non-crystalline HfO2 with 6.7 surface OH groups per square nanometer, reaction O-H* + HfCp(OMe)3 → O-Hf(OMe)3* + CpH (HfCp(OMe)3 = (cyclopentadienyl)trimethoxohafnium) at a full inhibitor layer of butanethiol (bound by BuSH + OH* → C4H9S* + H2O; 3.3 per nm²), in-plane cell area 1.19 nm²
functional: HSE06-D3(BJ)//r2SCAN+rVV10
remark: not checked against measurements; one patch of a glass that a learned potential made
ΔE‡ relative to the separated reactants: 0.71 eV
reaction barrier from the adsorbed state: 1.49 eV
ΔETS = ETS(with inhibitor) − ETS(without inhibitor), best site on each surface: 2.31 eV
reaction energy from the separated reactants to the adsorbed products: 0.05 eV
net reaction energy with reactants and products at infinite separation: 0.56 eV

TiN(111), with a full layer of O in the places of the next N, and H on one O in three, reaction Ru(C6H6)(chd) → Ru(C6H6)* + chd (Ru(C6H6)(chd) = (benzene)(1,3-cyclohexadiene)ruthenium), 0.93 nm² cell
functional: RPBE//r2SCAN+rVV10
remark: not checked against measurements; a structure isn't fully relaxed
reaction energy from the separated reactants to the adsorbed products: 2.25 eV
desorption energy of the gaseous by-product: -0.26 eV

non-crystalline SiO2 with 4.1 surface OH groups per square nanometer, reaction [C2H3O2]* + RuCpEt(CO)2 → [C2H3O2]Ru(C5H5)Et(CO)* + CO (RuCpEt(CO)2 = dicarbonyl(cyclopentadienyl)(ethyl)ruthenium) at a full inhibitor layer of acetic acid (bound by AcOH + OH* → C2H3O2* + H2O; 3.4 per nm²), in-plane cell area 1.45 nm²
functional: optB88-vdW//r2SCAN+rVV10
remark: not checked against measurements; an unconfirmed saddle; one patch of a glass that a learned potential made; the slab has a lower form
ΔE‡ relative to the separated reactants: 1.46 eV
reaction barrier from the adsorbed state: 2.41 eV

clean (0001) surface of ruthenium, reaction [C4H8O3P]H* + RuO4 → [C4H8O3P]ORuO2(OH)* at a full inhibitor layer of butylphosphonic acid (bound by BuPO3H2 → PC4H10O3* + ½ H2; 5.7 per nm²), A = 1.57 nm², P = 10 Pa
functional: transition-state theory on optB88-vdW//r2SCAN+rVV10
remark: not checked against measurements; each molecule is taken to wait as the bound ion; the adsorbed precursor is ionized, so this holds only at about one per cell; the reference layer relaxed to a lower form; with estimated vibrations
log₁₀ of the net reaction rate per surface site (s⁻¹) at 350 °C, side reactions ignored: -2.6